gaseous MoBr(CO)3, name: bromotricarbonylmolybdenum by binary-encounter-Bethe (BEB) theory on G0W0 levels//ωB97X-D3(BJ) (remark: not checked against measurements) -> total electron impact ionisation cross-section at 10 eV 0.367 Å², total electron impact ionisation cross-section at 12 eV 1.39 Å², total electron impact ionisation cross-section at 15 eV 3.41 Å², total electron impact ionisation cross-section at 20 eV 7.14 Å², total electron impact ionisation cross-section at 30 eV 12.8 Å², total electron impact ionisation cross-section at 50 eV 17.3 Å²
gaseous SiF3(NEtMe), name: (ethylmethylamino)trifluorosilane by binary-encounter-Bethe (BEB) theory on G0W0 levels//ωB97X-D3(BJ) (remark: not checked against measurements) -> total electron impact ionisation cross-section at 10 eV 0.0319 Å², total electron impact ionisation cross-section at 12 eV 0.264 Å², total electron impact ionisation cross-section at 15 eV 0.947 Å², total electron impact ionisation cross-section at 20 eV 3.74 Å², total electron impact ionisation cross-section at 30 eV 8.97 Å², total electron impact ionisation cross-section at 50 eV 14.0 Å²
gaseous NbHEt4, name: tetraethylhydridoniobium by binary-encounter-Bethe (BEB) theory on Hartree-Fock orbitals with an ωB97M-V threshold (remark: not checked against measurements) -> total electron impact ionisation cross-section at 10 eV 0.349 Å², total electron impact ionisation cross-section at 12 eV 1.57 Å², total electron impact ionisation cross-section at 15 eV 4.23 Å², total electron impact ionisation cross-section at 20 eV 10.5 Å², total electron impact ionisation cross-section at 30 eV 19.6 Å², total electron impact ionisation cross-section at 50 eV 26.8 Å²
gaseous Sn(vinyl)4, name: tetravinyltin by binary-encounter-Bethe (BEB) theory on Hartree-Fock orbitals with an ωB97M-V threshold (remark: not checked against measurements) -> total electron impact ionisation cross-section at 10 eV 0.294 Å², total electron impact ionisation cross-section at 12 eV 1.85 Å²
gaseous Si(SiMe3)F2, name: difluoro(trimethylsilyl)silicon by binary-encounter-Bethe (BEB) theory on G0W0 levels//ωB97X-D3(BJ) (remark: not checked against measurements) -> total electron impact ionisation cross-section at 10 eV 0.242 Å², total electron impact ionisation cross-section at 12 eV 0.656 Å², total electron impact ionisation cross-section at 15 eV 2.02 Å², total electron impact ionisation cross-section at 20 eV 5.91 Å², total electron impact ionisation cross-section at 30 eV 11.7 Å², total electron impact ionisation cross-section at 50 eV 16.5 Å²
gaseous AlCl, name: aluminium monochloride by binary-encounter-Bethe (BEB) theory on G0W0 levels//ωB97X-D3(BJ) (remark: not checked against measurements) -> total electron impact ionisation cross-section at 10 eV 0.162 Å², total electron impact ionisation cross-section at 12 eV 0.690 Å², total electron impact ionisation cross-section at 15 eV 2.03 Å², total electron impact ionisation cross-section at 20 eV 3.96 Å², total electron impact ionisation cross-section at 30 eV 6.03 Å², total electron impact ionisation cross-section at 50 eV 7.17 Å²
gaseous VCl3(NiPr2), name: trichloro(diisopropylamido)vanadium by binary-encounter-Bethe (BEB) theory on G0W0 levels//ωB97X-D3(BJ) (remark: not checked against measurements) -> total electron impact ionisation cross-section at 10 eV 0.0787 Å², total electron impact ionisation cross-section at 12 eV 0.674 Å², total electron impact ionisation cross-section at 15 eV 4.27 Å², total electron impact ionisation cross-section at 20 eV 11.9 Å², total electron impact ionisation cross-section at 30 eV 22.6 Å², total electron impact ionisation cross-section at 50 eV 31.3 Å²
gaseous NbF2Cl, name: chlorodifluoroniobium by binary-encounter-Bethe (BEB) theory on G0W0 levels//ωB97X-D3(BJ) (remark: not checked against measurements) -> total electron impact ionisation cross-section at 10 eV 0.174 Å², total electron impact ionisation cross-section at 12 eV 0.473 Å², total electron impact ionisation cross-section at 15 eV 1.54 Å², total electron impact ionisation cross-section at 20 eV 3.75 Å², total electron impact ionisation cross-section at 30 eV 6.88 Å², total electron impact ionisation cross-section at 50 eV 9.54 Å²
gaseous AgCl(CNMe), name: chloro(methyl isocyanide)silver by binary-encounter-Bethe (BEB) theory on G0W0 levels//ωB97X-D3(BJ) (remark: not checked against measurements) -> total electron impact ionisation cross-section at 10 eV 0.313 Å², total electron impact ionisation cross-section at 12 eV 1.30 Å², total electron impact ionisation cross-section at 15 eV 3.30 Å², total electron impact ionisation cross-section at 20 eV 6.60 Å², total electron impact ionisation cross-section at 30 eV 11.4 Å², total electron impact ionisation cross-section at 50 eV 15.3 Å²
gaseous Sc(NH2)3, name: triamidoscandium by binary-encounter-Bethe (BEB) theory on G0W0 levels//ωB97X-D3(BJ) (remark: not checked against measurements) -> total electron impact ionisation cross-section at 10 eV 0.348 Å², total electron impact ionisation cross-section at 12 eV 1.23 Å², total electron impact ionisation cross-section at 15 eV 2.94 Å², total electron impact ionisation cross-section at 20 eV 5.80 Å², total electron impact ionisation cross-section at 30 eV 9.46 Å², total electron impact ionisation cross-section at 50 eV 12.4 Å²
gaseous AsH(SiH3), name: hydrido(silyl)arsenic by binary-encounter-Bethe (BEB) theory on G0W0 levels//ωB97X-D3(BJ) (remark: not checked against measurements) -> total electron impact ionisation cross-section at 10 eV 0.118 Å², total electron impact ionisation cross-section at 12 eV 0.764 Å², total electron impact ionisation cross-section at 15 eV 2.41 Å², total electron impact ionisation cross-section at 20 eV 4.90 Å², total electron impact ionisation cross-section at 30 eV 7.97 Å², total electron impact ionisation cross-section at 50 eV 9.56 Å²
gaseous FeBr, name: iron monobromide by binary-encounter-Bethe (BEB) theory on G0W0 levels//ωB97X-D3(BJ) (remark: not checked against measurements; a ground state's spin is unsure) -> total electron impact ionisation cross-section at 10 eV 0.330 Å², total electron impact ionisation cross-section at 12 eV 1.10 Å², total electron impact ionisation cross-section at 15 eV 2.62 Å², total electron impact ionisation cross-section at 20 eV 4.63 Å², total electron impact ionisation cross-section at 30 eV 6.91 Å², total electron impact ionisation cross-section at 50 eV 8.36 Å²